{"formula": "Al(C2H5)2Cp adsorbed on Al/Cu-terminated η2-CuAl(001) (axes b < c < a)", "xc": "r2SCAN+rVV10//rev-vdW-DF2", "remark": "the same calculation in rev-vdW-DF2 missed its lab check on binding energies; an adsorbate's ring lies on the surface, and has nearly left its metal", "Gibbs adsorption energy within the harmonic approximation at 200 °C and 10 Pa [eV]": -0.14, "Gibbs adsorption energy within the harmonic approximation at 300 °C and 10 Pa [eV]": 0.20, "Gibbs adsorption energy within the harmonic approximation at 400 °C and 10 Pa [eV]": 0.52}
{"formula": "Al(N(CH3)2)2(Me-amd) adsorbed on Al-terminated θ-CuAl2(001)", "case": "Me-amd: N,N'-dimethylacetamidinate", "xc": "rev-vdW-DF2", "remark": "this method missed its lab check on binding energies", "Gibbs adsorption energy within the harmonic approximation at 300 °C and 10 Pa [eV]": -0.23, "Gibbs adsorption energy within the harmonic approximation at 400 °C and 10 Pa [eV]": 0.17}
{"formula": "CH3OH on Al-terminated NiAl(100)", "xc": "optB88-vdW//rev-vdW-DF2", "remark": "the same calculation in rev-vdW-DF2 missed its lab check on binding energies", "Gibbs adsorption energy within the harmonic approximation at 200 °C and 10 Pa [eV]": 0.13, "Gibbs adsorption energy within the harmonic approximation at 300 °C and 10 Pa [eV]": 0.37, "Gibbs adsorption energy within the harmonic approximation at 400 °C and 10 Pa [eV]": 0.60}
{"formula": "AlBr3 adsorbed on the ZrAl3(110) surface, D0₂₃ structure, Al-terminated", "xc": "rev-vdW-DF2", "remark": "this method missed its lab check on binding energies", "Gibbs adsorption energy within the harmonic approximation at 200 °C and 10 Pa [eV]": -1.09, "Gibbs adsorption energy within the harmonic approximation at 300 °C and 10 Pa [eV]": -0.83, "Gibbs adsorption energy within the harmonic approximation at 400 °C and 10 Pa [eV]": -0.58}
{"formula": "HCHO* on Ir(100)", "xc": "r2SCAN+rVV10//rev-vdW-DF2", "remark": "the same calculation in rev-vdW-DF2 missed its lab check on binding energies", "Gibbs adsorption energy within the harmonic approximation at 200 °C and 10 Pa [eV]": -0.57, "Gibbs adsorption energy within the harmonic approximation at 300 °C and 10 Pa [eV]": -0.30, "Gibbs adsorption energy within the harmonic approximation at 400 °C and 10 Pa [eV]": -0.04}
{"formula": "CH3Br adsorbed on Si-terminated ZrSi2(021) (axes c < a < b)", "xc": "optB88-vdW//rev-vdW-DF2", "remark": "the same calculation in rev-vdW-DF2 missed its lab check on binding energies", "Gibbs adsorption energy within the harmonic approximation at 200 °C and 10 Pa [eV]": 0.51, "Gibbs adsorption energy within the harmonic approximation at 300 °C and 10 Pa [eV]": 0.73, "Gibbs adsorption energy within the harmonic approximation at 400 °C and 10 Pa [eV]": 0.95}
{"formula": "Al(Me-amd)(N(CH3)2)2 on the mixed Al/Co termination of CoAl(110)", "case": "Me-amd: N,N'-dimethylacetamidinate", "xc": "rev-vdW-DF2", "remark": "this method missed its lab check on binding energies", "Gibbs adsorption energy within the harmonic approximation at 300 °C and 10 Pa [eV]": -0.06, "Gibbs adsorption energy within the harmonic approximation at 400 °C and 10 Pa [eV]": 0.30}